Computed values

Tl3Fe5O9 in C2 / r2SCAN / energy gain of the most stable spin configuration, collinear or otherwise, over ferromagnetic alignment 296 meV per magnetic atom
trimanganese silicide in Pm-3m / r2SCAN / energy gain of the most stable spin configuration, collinear or otherwise, over ferromagnetic alignment 208 meV per magnetic atom